Computed values

| Crystal | System | Theory | Remark | Result |
|---|---|---|---|---|
| free-standing (100) slab of polar orthorhombic (Pca21) HfO2 with 6 cation layers | polar axis c, 1×2 cell, bare, doped with 1 N for O and 1 F for O per 51 Å² cell, dopants in the middle layers | r2SCAN+rVV10 | not checked against measurements; the doped film is only metastable; the k-mesh can miss a band edge | ionization energy (IE) on the side with the higher vacuum energy 7.66 eV; surface ionization potential on the side where the vacuum level lies lower 7.54 eV; electron affinity E_ea of the termination with the higher vacuum energy 3.50 eV; electron affinity χ at the face with the lower vacuum level 3.38 eV; calculated bandgap energy (counting any surface states) 4.16 eV |
| unsupported 6-cation-layer ZrO2 (001) slab cleaved from the monoclinic P21/c phase | 2×1 in-plane supercell, bare slab, 1 Ca replacing Zr plus 1 O vacancy in a 54 Å² cell, dopants in the topmost cation layer | r2SCAN+rVV10 | not checked against measurements; the k-mesh can miss a band edge | dopant-side surface ionization potential 6.51 eV; ionization energy at the surface far from the dopants 7.97 eV; dopant-side electron affinity 2.39 eV; electron affinity of the far surface 3.85 eV; calculated bandgap energy (counting any surface states) 4.12 eV |
| free-standing (110)-cut membrane of rutile-structured GeO2 (P42/mnm) comprising 4 cationic layers | 2×1 cell of area 36 Å², 1 O added to each side in a peroxo configuration | one-shot HSE06 on r2SCAN+rVV10 orbitals and geometries | not checked against measurements; the k-mesh can miss a band edge | average ionization potential of the two surfaces 9.16 eV; electron affinity χ (two-surface average) 5.82 eV; calculated bandgap energy (counting any surface states) 3.34 eV |
| unsupported 6-cation-layer HfO2 (001) slab cleaved from the monoclinic P21/c phase | 2×1 cell, bare faces, 1 niobium in place of hafnium and 1 nitrogen in place of oxygen per 53 Å² cell, dopants in the second cation layer | r2SCAN+rVV10 | not checked against measurements; the k-mesh can miss a band edge | dopant-side surface ionization potential 7.25 eV; ionization energy at the surface far from the dopants 7.40 eV; dopant-side electron affinity 3.84 eV; electron affinity of the far surface 3.99 eV; calculated bandgap energy (counting any surface states) 3.41 eV |
| a free-standing (100) film of 8 cation layers cut from rock salt (Fm-3m) ZnO | 2×2 cell, with 2 H2O taken up on each face per 36 Å² cell | one-shot HSE06 on r2SCAN+rVV10 orbitals and geometries | this method missed its lab check; sensitive to the arrangement of H; the k-mesh can miss a band edge | bulk-referenced ionization potential (average of the two surfaces) 6.19 eV |
| unsupported 6-cation-layer ZrO2 (111) slab cleaved from the monoclinic P21/c phase | clean surfaces, 1 substitutional Ti for Zr in a 49 Å² lateral cell, dopants in the second cation layer | one-shot HSE06 on r2SCAN+rVV10 orbitals and geometries | not checked against measurements; the k-mesh can miss a band edge | dopant-side surface ionization potential 7.86 eV; ionization energy at the surface far from the dopants 7.73 eV; dopant-side electron affinity 2.74 eV; electron affinity of the far surface 2.61 eV; calculated bandgap energy (counting any surface states) 5.12 eV |
| free-standing wz-AlN(0001) (bulk space group P6_3mc, thickness of 2 cation layers) | 2 by 2 cell, the positive face taking up 3 F⁻ and the negative face the same number of H⁺ for every 33 Å² | one-shot HSE06 on r2SCAN+rVV10 orbitals and geometries | this method missed its lab check; sensitive to the arrangement of H; the k-mesh can miss a band edge | bulk-referenced ionization potential of the positively polarized surface 8.11 eV |
| unsupported 5-cation-layer Hf0.5Zr0.5O2 (111) slab cleaved from the monoclinic P21/c phase | layered Hf/Zr ordering, 3 adsorbed HCl per face, 49 Å² surface cell | one-shot HSE06 on r2SCAN+rVV10 orbitals and geometries | this method missed its lab check; sensitive to the arrangement of H; the k-mesh can miss a band edge | bulk-referenced ionization potential (average of the two surfaces) 9.79 eV |
| t-HfO2 (101) slab in vacuum (P42/nmc, 6 cation layers) | indexed on a 3.6 × 3.6 × 5.2 Å cell, with 2 H2O taken up on each face, doped with 1 La for Hf and 1 interstitial H per 45 Å² cell, dopants in the middle layers | one-shot HSE06 on r2SCAN+rVV10 orbitals and geometries | not checked against measurements; sensitive to the arrangement of H; the k-mesh can miss a band edge | IP (face with the higher vacuum level prior to doping) 7.71 eV; E_vac − E_VBM at the face with the lower vacuum level before doping 6.85 eV; EA of the face with the higher vacuum level before doping 2.50 eV; χ at the face whose vacuum level was lower before doping 1.65 eV; calculated bandgap energy (counting any surface states) 5.21 eV |
| t-HfO2 (101) slab in vacuum (P42/nmc, 6 cation layers) | indexed on a 3.6 × 3.6 × 5.2 Å cell, with 2 H2O taken up on each face, doped with 2 Al for Hf and 1 O vacancy per 45 Å² cell, dopants in the outermost cation layer at the face with the lower vacuum level before doping | r2SCAN+rVV10 | not checked against measurements; includes the doped film's leaving its phase; sensitive to the arrangement of H; the k-mesh can miss a band edge | IP (face with the higher vacuum level prior to doping) 6.92 eV; E_vac − E_VBM at the face with the lower vacuum level before doping 4.95 eV; EA of the face with the higher vacuum level before doping 3.47 eV; χ at the face whose vacuum level was lower before doping 1.49 eV; calculated bandgap energy (counting any surface states) 3.46 eV |
| a free-standing (0001) film of 7 cation layers cut from wurtzite (P63mc) GaN | 2×2 cell, with 3 × (OH⁻ added on the positive face and H⁺ added on the negative face) per 35 Å² cell | one-shot HSE06 on r2SCAN+rVV10 orbitals and geometries | not checked against measurements; sensitive to the arrangement of H; the k-mesh can miss a band edge | ionization potential of the positively poled surface 5.69 eV; ionisation energy I of the surface with negative bound charge 4.73 eV; depth of the conduction band minimum below the vacuum level of the positive polar face 2.62 eV; χ (P⁻ surface) 1.66 eV; calculated bandgap energy (counting any surface states) 3.07 eV |
| unsupported 6-cation-layer Hf0.5Zr0.5O2 (111) slab cleaved from the monoclinic P21/c phase | Hf and Zr in alternate planes, bare, doped with 1 Si for Hf per 49 Å² cell, dopants in the second cation layer | r2SCAN+rVV10 | not checked against measurements; the k-mesh can miss a band edge | dopant-side surface ionization potential 6.87 eV; ionization energy at the surface far from the dopants 6.89 eV; dopant-side electron affinity 2.78 eV; electron affinity of the far surface 2.81 eV; calculated bandgap energy (counting any surface states) 4.08 eV |
| antipolar o-ZrO2 (001) film (Pbca, freestanding, 6 cation layers thick) | planes indexed in a 10.1 Å × 5.3 Å × 5.1 Å cell, no surface passivation, 1 substitutional Sr (Zr site, 2nd cation layer) and 1 vacant O site per 53 Å² cell | r2SCAN+rVV10 | not checked against measurements; includes a lasting rearrangement of the host; the k-mesh can miss a band edge | dopant-side surface ionization potential 8.31 eV; ionization energy at the surface far from the dopants 6.36 eV; dopant-side electron affinity 5.07 eV; electron affinity of the far surface 3.12 eV; calculated bandgap energy (counting any surface states) 3.24 eV |
| a free-standing (100) film of 3 cation layers cut from α-PbO2-type (Pbcn) SnO2 | indexed on a 4.7 × 5.7 × 5.2 Å cell, bare | one-shot HSE06 on r2SCAN+rVV10 orbitals and geometries | this method missed its lab check; the k-mesh can miss a band edge | bulk-referenced ionization potential (average of the two surfaces) 9.80 eV |
| a free-standing (001) film of 6 cation layers cut from polar orthorhombic (Pca21) ZrO2 | polar axis c, 1×2 cell, with 2 × (OH⁻ added on the positive face and H⁺ added on the negative face), doped with 1 Ce for Zr per 53 Å² cell, dopants in the outermost cation layer at the polarization's positive face | one-shot HSE06 on r2SCAN+rVV10 orbitals and geometries | not checked against measurements; sensitive to the arrangement of H; the k-mesh can miss a band edge | ionization potential of the positively poled surface 7.52 eV; ionisation energy I of the surface with negative bound charge 6.60 eV; depth of the conduction band minimum below the vacuum level of the positive polar face 2.90 eV; χ (P⁻ surface) 1.98 eV; calculated bandgap energy (counting any surface states) 4.62 eV |
| unsupported 8-cation-layer ZrO2 (101) slab cleaved from the monoclinic P21/c phase | after adsorption of 2 H2O per 42 Å² on each of the two surfaces | one-shot HSE06 on r2SCAN+rVV10 orbitals and geometries | not checked against measurements; sensitive to the arrangement of H; the k-mesh can miss a band edge | average ionization potential of the two surfaces 7.93 eV; electron affinity χ (two-surface average) 2.18 eV; calculated bandgap energy (counting any surface states) 5.75 eV |